Within r2SCAN+rVV10, Y₈Sn₃AsTe₄ (R3̄m) is found to have an E_F-referenced center of mass of the occupied As 4s partial DOS of -11.07 eV, an As 4p PDOS per atom integrated over occupied states of 4.0, an E_F-referenced center of mass of the occupied As 4p partial DOS of -3.00 eV, a Te 5s PDOS per atom integrated over occupied states of 1.7, an E_F-referenced center of mass of the occupied Te 5s partial DOS of -12.30 eV and a Te 5p PDOS per atom integrated over occupied states of 4.6.
MnZr₂TiS₆ (R3) was studied in r2SCAN, where its E_F-referenced center of mass of the occupied S 3p partial DOS equals -4.02 eV.
Within r2SCAN+rVV10, CuIn₂AsSe₂ (I4̄m2) is found to have an E_F-referenced center of mass of the occupied As 4s partial DOS of -11.21 eV, an As 4p PDOS per atom integrated over occupied states of 3.8, an E_F-referenced center of mass of the occupied As 4p partial DOS of -3.23 eV, a Se 4p PDOS per atom integrated over occupied states of 4.6 and an E_F-referenced center of mass of the occupied Se 4p partial DOS of -3.64 eV.
Within r2SCAN+rVV10, Ba2LaSnSe5 (Cmc21) is found to have an E_F-referenced center of mass of the occupied Sn 5s partial DOS of -7.51 eV, a Sn 5p PDOS per atom integrated over occupied states of 2.0, a Se 4p PDOS per atom integrated over occupied states of 4.9 and an E_F-referenced center of mass of the occupied Se 4p partial DOS of -3.05 eV.
BaIn₂Bi (P4/mmm) was studied in r2SCAN+rVV10, where its E_F-referenced center of mass of the occupied Bi 6s partial DOS equals -10.61 eV, its Bi 6p PDOS per atom integrated over occupied states equals 3.7 and its E_F-referenced center of mass of the occupied Bi 6p partial DOS equals -2.03 eV.
Within r2SCAN+rVV10, Y₅TeSe₄ (C2/m) is found to have an E_F-referenced center of mass of the occupied Se 4p partial DOS of -5.32 eV.
Within r2SCAN+rVV10, Sn6SeS5 (C2/m) is found to have an E_F-referenced center of mass of the occupied S 3p partial DOS of -4.03 eV.
Within r2SCAN, HfV₃C₂As₂ (P3m1) is found to have an E_F-referenced center of mass of the occupied As 4s partial DOS of -11.82 eV, an As 4p PDOS per atom integrated over occupied states of 3.6 and an E_F-referenced center of mass of the occupied As 4p partial DOS of -4.01 eV.